Formula  Symmetry  Method  Result
triclinic C28H28CoN2O6  P-1, triclinic  r2SCAN+rVV10  conduction-band density-of-states effective mass 4.1 m0; conduction-band effective DOS at room temperature 2e+20 cm⁻³; splitting between the lowest CB and the next like-spin CB 0.01 eV; energy distance to the bottom of the conduction band of opposite spin 0.02 eV; m*_DOS,h 14 m0; hole effective density of states (Nv) at room temperature 1.3e+21 cm⁻³
Y12MgCo5  Immm  DFT (r2SCAN)  calculated bandgap 0.00 eV
orthorhombic Sc4IrPt3  Pmmm, orthorhombic  DFT (r2SCAN)  ρλ product along the least favorable axis 11.4 ×10⁻¹⁶ Ω m²
Cs2NiVS4  C2/c  r2SCAN+rVV10 shifted to the HSE06 gap  calculated absorption onset energy minus bandgap 0.01 eV; direct absorption onset at α = 10 μm⁻¹ 3.01 eV; α_dir(589 nm) 0.00 per μm; photovoltaic efficiency limit of a 0.5 μm film from direct optical transitions 14.2 %